HSE06 predicts that interstitial F in HfZrO4 [P-1] (an ordered alloy) (remark: the guest may have taken a host atom's site) has a d_NN(F–Hf) at q = +3 of 2.16 Å.